DFT results

| Formula | Symmetry | Case | Theory | Remark | DOS near E_F (about ±0.4 eV) [states/eV per atom] |
|---|---|---|---|---|---|
| Ge2SbGaTe5 | P3m1 | - | rev-vdW-DF2 | - | 0.345 |
| rhombohedral RuCoAl2 | R-3m | Sn-for-Al substitution (Sn_Al) (next to 2 Co and 6 Ru), 25% Sn | AM05 | - | 0.337 |
| monoclinic Nb2W2S7Se | Pm | neutral S vacancy (V_S) (site 7 of 7), 24-atom cell | GFN1-xTB (tight binding) | - | 0.481 |
| rhombohedral In2PSb | R3m | Te-for-Sb substitution (Te_Sb), 1 in 7 | PBEsol | doubtful | 0.114 |